Calculated properties

orthorhombic Mg$_{2}$ZnS$_{3}$ in Cmc2$_{1}$ / HSE06 / calculated band gap 4.24 eV
rhombohedral Cs$_{3}$AgSe$_{2}$ in R$\bar{3}$c / r2SCAN+rVV10 / calculated band gap 2.21 eV
Ga2MoO6 in Pbcn / r2SCAN+rVV10 / calculated band gap 2.14 eV
tetragonal ZrZn$_{8}$Ge$_{3}$Si$_{4}$P$_{16}$ in I$\bar{4}$ / r2SCANh / calculated band gap 1.92 eV